[DFT (r2SCAN)] CuZnGa4 [I4/mcm]: spectral width of the hyperbolic regime = 0.00 eV, average interband ε₂ between 800 and 2500 nm = 79
[DFT (r2SCAN)] Ca1 Ir1 Zn4 [Pmma]: reflectance (λ = 450 nm) = 48 %, reflectance (λ = 550 nm) = 64 %, reflectance (λ = 633 nm) = 65 %, reflectance (λ = 650 nm) = 66 %
[r²SCAN+rVV10] Si1 Te8 V4 [F-43m]: logarithmic derivative of the magnetic moment with respect to volume = 0.45, bulk modulus B = 51.0 GPa
[r²SCAN+rVV10] At1 Br2 Rb1 [R-3m]: in-plane (ab) hole effective mass = 4.1 m_0, effective mass of holes in the c direction = 1.9 m_0
[r²SCAN+rVV10] Cl1 Cs2 I3 Sn1 [Immm]: volume per atom = 46.5 Å3/atom
[DFT (r2SCAN)] Pd6 V1 Y1 [P4/mmm]: Y-site Vzz = 0.50 ×10²¹ V/m², electric field gradient asymmetry η at the yttrium nucleus = 0.00, V-site Vzz = -2.33 ×10²¹ V/m², electric field gradient asymmetry η at the vanadium nucleus = 0.00, magnitude of CQ(V) = 2.93 MHz, highest ν_NQR(V) = 0.629 MHz
[r²SCAN+rVV10] FrRbI2 [R-3m]: me* = 0.34 m_0
[DFT (r2SCAN)] Ga2 Hf1 Pd7 [I4/mmm]: reflectance (λ = 450 nm) = 59 %, reflectance (λ = 550 nm) = 60 %, reflectance (λ = 633 nm) = 59 %, reflectance (λ = 650 nm) = 59 %
[DFT (r2SCAN)] Ge1 Ir1 La1 [P2_13]: magnitude of CQ(Ge) = 53.5 MHz, highest ν_NQR(Ge) = 8.92 MHz
[r²SCAN+U] Sr2CoPdO6 [P-1]: maximum ρλ over the transport axes = 56.4 ×10⁻¹⁶ Ω m²
[DFT (r2SCAN)] Ce3 La4 N8 Y1 [R-3m]: Y-site Vzz = 2.07 ×10²¹ V/m², electric field gradient asymmetry η at the yttrium nucleus = 0.00
[hybrid DFT (HSE06)] Ca1 O6 V2 Y1 [P2_1]: calculated direct band gap = 2.07 eV